Calculated properties

1. tetragonal SrPtAuSn2 (space group P4/nmm, tetragonal), (100)-oriented surface, 9.4 Å film: TASK calculated E_g 0.00 eV